Crystal; Symmetry; System; Functional; Remark; Result
alpha-alumina; -; gallium–carbon complex (Ga_Al–C_O), charge +3, spin 1/2, about C1 symmetry, nucleus: O with 1 C at 1.42 Å and 3 Al at 1.95 to 2.08 Å, 1.42 Å from the atom with the most spin; r2SCAN on HSE06 geometries; in a test radical the isotropic part was over 25% off the all-electron value; "isotropic ¹⁷O hyperfine coupling a -16.5 MHz; axial ¹⁷O hyperfine coupling b (A∥ = a + 2b) -13.3 MHz"
monoclinic zirconia; -; titanium–germanium complex (Ti_Zr–Ge_Zr), charge +1, spin 1/2, about C1 symmetry, nucleus: O with 3 Zr at 2.12 to 2.22 Å and 1 Ti at 2.37 Å, 2.51 Å from the atom with the most spin; r2SCAN on HSE06 geometries; "a lower, rearranged state exists; in a test radical the isotropic part was over 25% off the all-electron value"; "isotropic ¹⁷O hyperfine coupling a -6.35 MHz; axial ¹⁷O hyperfine coupling b (A∥ = a + 2b) -4.09 MHz"
alpha-quartz silica; P3_221; iridium at an interstitial site, charge +2, spin 1/2, about C1 symmetry, nucleus: O with 2 Si at 1.61 to 1.62 Å, 3.5 Å from the atom with the most spin; HSE06 hybrid DFT; -; "isotropic ¹⁷O hyperfine coupling a -1.55 MHz; axial ¹⁷O hyperfine coupling b (A∥ = a + 2b) -0.98 MHz; quadrupole coupling eQVzz/h of ¹⁷O -5.37 MHz; field-gradient asymmetry η 0.10; net spin on the atom (in its Voronoi cell) 0.009 electrons; net p spin on the atom (in its PAW sphere) 0.003 electrons"
monoclinic HfO2; P21/c; Sn on Hf's site next to Y on Hf's site, charge +1, spin 1, about C1 symmetry, nucleus: O with 2 Hf at 2.11 to 2.20 Å and 1 Y at 2.25 Å, with the most spin; HSE06 hybrid DFT; -; "isotropic ¹⁷O hyperfine coupling a -21.5 MHz; axial ¹⁷O hyperfine coupling b (A∥ = a + 2b) -58.9 MHz; quadrupole coupling eQVzz/h of ¹⁷O -14.1 MHz; field-gradient asymmetry η 0.09; net spin on the atom (in its Voronoi cell) 0.789 electrons; net s spin on the atom (in its PAW sphere) 0.011 electrons"
monoclinic gallium oxide; -; sulfur–lithium complex (S_O–Li_Ga), charge +1, spin 1/2, on the Ga site with 4 O at a mean 1.84 Å and the O site with 3 Ga at a mean 1.91 Å, about C1 symmetry, nucleus: O with 3 Ga at 1.84 to 1.97 Å, 2.78 Å from the atom with the most spin; PBEsol on HSE06 geometries; this charge is never the stable one; "isotropic ¹⁷O hyperfine coupling a -29.6 MHz; axial ¹⁷O hyperfine coupling b (A∥ = a + 2b) -14.9 MHz; quadrupole coupling eQVzz/h of ¹⁷O 3.81 MHz; net spin on the atom (in its Voronoi cell) 0.098 electrons"
ordered Hf0.5Zr0.5O2; Pc; yttrium–tantalum complex (Y_Zr–Ta_Hf), polar orthorhombic phase, Hf and Zr in alternate (001) planes, charge +1, spin 1/2, about C1 symmetry, nucleus: O with 2 Hf at 2.05 to 2.28 Å and 1 Zr at 2.17 Å, 2.39 Å from the atom with the most spin; r2SCAN on HSE06 geometries; "a lower, rearranged state exists; in a test radical the isotropic part was over 25% off the all-electron value"; "isotropic ¹⁷O hyperfine coupling a -45.4 MHz; axial ¹⁷O hyperfine coupling b (A∥ = a + 2b) -44.0 MHz"
cubic yttrium oxide; -; oxygen–aluminum complex (O_i–Al_Y), charge +1, spin 1/2, on the Y site with 6 O at a mean 2.28 Å, about C1 symmetry, nucleus: O with 3 Y at 2.25 to 2.34 Å and 1 O at 2.52 Å, with the most spin; r2SCAN on HSE06 geometries; "this charge is never the stable one; in a test radical the isotropic part was over 25% off the all-electron value"; "isotropic ¹⁷O hyperfine coupling a -79.8 MHz; axial ¹⁷O hyperfine coupling b (A∥ = a + 2b) -102 MHz"